Calculated properties

Compound; Case; Functional; Remark; log10 of the equilibrium fractional coverage of the molecular (non-dissociated) precursor state at 250 °C, ignoring its reactions
amorphous SiO2 with 4.1 OH/nm²; "(benzene)(1,3-cyclohexadiene)ruthenium adsorbed on a full inhibitor layer of bis(dimethylamino)dimethylsilane (bound by SiMe2(NMe2)2 + H* → SiC4H12N* + C2H7N; 2.1 per nm²), less one molecule per cell,, 1.45 nm² cell, gas at 10 Pa"; transition-state theory on HSE06-D3(BJ)//r2SCAN+rVV10; "not checked against measurements; one patch of a glass that a learned potential made; the reference layer relaxed to a lower form; the slab has a lower form; with estimated vibrations"; -6.2
bare Ru(0001) slab; "(ethylcyclopentadienyl)(pyrrolyl)ruthenium adsorbed on a full inhibitor layer of butanethiol (bound by BuSH → C4H9S* + ½ H2; 5.7 per nm²), 1.57 nm² cell, gas at 10 Pa"; transition-state theory on rev-vdW-DF2//r2SCAN+rVV10; "not checked against measurements; with estimated vibrations"; -10.6
bare W(110) slab; "pentakis(dimethylamido)tantalum adsorbed on a full inhibitor layer of butanethiol (bound by BuSH → C4H9* + S* + ½ H2; 2.7 per nm²), less one molecule per cell,, 1.48 nm² cell, gas at 10 Pa"; transition-state theory on r2SCAN+rVV10; "not checked against measurements; the inhibitors move aside, over an unknown barrier; with estimated vibrations"; -4.8
amorphous Si3N4 with 4.3 NH2 and 4.3 NH per 100 Å² of surface; "bis(acetylacetonato)dioxomolybdenum adsorbed on a full inhibitor layer of acetic acid (bound by AcOH + NH2* → C2H3O2* + NH3; 4.3 per nm²), 1.16 nm² cell, gas at 10 Pa"; transition-state theory on HSE06-D3(BJ)//r2SCAN+rVV10; "not checked against measurements; one patch of a glass that a learned potential made; the slab has a lower form; with estimated vibrations"; -4.9